{"formula": "amorphous Ta2O5 network", "case": "reaction Ta-O + NH3 → Ta-NH2 + H-O of one molecule with one Ta-O bond, in the cleavage product of an individual 2.04 Å Ta–O bond chosen for a low-lying transition state, target Ta bearing 6 O, departing O shared by 2 Ta, bridging angle 110°", "xc": "r²SCAN+rVV10", "remark": "a learned potential made the glass; other bonds change too; the attacked bond doesn't fully break", "net atomic charge on the attacked Ta (Bader) [e]": 3.00, "Bader charge of the leaving oxygen [e]": -1.26, "q_Bader(N of the molecule) [e]": -1.34, "partial charge (Bader) on the transferred H [e]": 0.66}